{"compound": "Cd2ZnTe3(100) surface", "space_group": "C2", "system": "20.2 Å film", "method": "PBEsol", "electron affinity (EA) [eV]": 4.06}
{"compound": "ordered TaPtSi0.25Ge0.75", "space_group": "Cm", "method": "SOGGA", "formation energy [eV/atom]": -0.48}